compound & symmetry & theory & remark & mixing enthalpy with respect to P21/c SnGeSe3 and P21/c SnGeS3 [meV atom⁻¹] \\
\hline
Sn4Ge4Se7S5 & P1 & rev-vdW-DF2 & doubtful: the cell and its end members may not have kept one structure & 10.83 \\
Sn2Ge2SeS5 & P2_1 & LDA & doubtful: it includes the strain energy of another functional's geometry & 6.932 \\